Si-site Ni at the (131) twin boundary in the C54 phase of TiSi2, lowest-energy configuration, one solute atom per 0.73 nm² of boundary, a the shortest and c the longest lattice vector; r2SCAN meta-GGA; smallest Ni-Si spacing around the Ni solute 2.32 Å; smallest Ni-Ti spacing around the Ni solute 2.50 Å; net atomic charge of the Ni solute (Bader) -0.69 e; nickel solute atomic volume from Voronoi analysis 13.0 Å³